ZrSSe, nanosheet, double layer, interlayer rotation 180°, S at the Zr top site by PBE+D3(BJ) (remark: doubtful) => ionization potential (IP) 5.79 eV
Bi2Se2Te, sheet, two layers, parallel, Se over Bi by LDA => CBM depth below vacuum 5.02 eV
NbS2, sheet by LDA+SOC => D(E) averaged from about 0.2 eV below to about 0.2 eV above E$_{F}$ 0.850 states/eV per atom
Cu$_{2}$ScGaO$_{4}$ (copper scandium gallium oxide) (space group P$\bar{3}$m1), superlattice, 1/1 stacking by MACE-MPA-0 (machine-learned potential) => E$_{form}$ -1.97 eV atom⁻¹
Al2PAs (space group R3m) by GFN1-xTB (tight binding) => modulus of rigidity (Hill average) 33.58 GPa, Young's modulus (Voigt–Reuss–Hill average) 86.63 GPa, elastic constant C$_{11}$ 121.9 GPa, elastic constant C$_{12}$ 47.33 GPa, elastic constant C$_{13}$ 38.14 GPa, elastic constant C$_{33}$ 127.7 GPa
ZrTiSi2 (space group Pmn21) by PBEsol => volume 16.1 Å³ per atom
Ti$_{2}$Te$_{2}$P, nanosheet by r²SCAN+D3(BJ) => WF 5.01 eV
Na$_{2}$TaNbO$_{6}$ (sodium tantalum niobium oxide) (space group R3) by PBE => ρ 5.625 g/cm3, average nearest-neighbor distance ⟨d$_{NN}$⟩ 2.028 Å, cell parameter a 5.547 Å, lattice parameter c 13.82 Å, avg. distance from Na to its 6 NNs 2.528 Å